Simulation summary

the Mo2W (001) surface (Fmmm, #69) (d_slab = 13.5 Å) was studied in PET-OMat-S (machine-learned potential), where its surface energy γ equals 2.80 J/m2. A neutral S vacancy (next to 4 W and 2 Zr) in ZrWS2 (Pmm2) (32-atom cell) was studied in DFT (PBE), where its average outward displacement of the defect's nearest neighbors equals 0.004 Å and its largest displacement magnitude among host-lattice atoms equals 0.087 Å.